InGaZnO4 (R3m) with As on 11.1% of the Zn sites (1.4×10²¹ cm⁻³), crystal with Ga and Zn in separate layers, periodic array of neutral dopants, at the undoped r2SCAN lattice, site symmetry 1, no spin-orbit coupling | r2SCAN meta-GGA (remark: not checked against measurements; another form is close in energy, and other methods may prefer it) | computed center of gravity of the in-gap impurity band relative to the valence-band maximum: 0.84 eV | computed onset of the in-gap impurity band (VBM set to zero): 0.59 eV | computed upper edge of the in-gap impurity band relative to the VBM: 0.90 eV | electron filling of the in-gap dopant band: 100 % | weight of the in-gap impurity states on the As site: 19 % | degree of localisation of the in-gap impurity band on the atoms neighbouring As: 60 %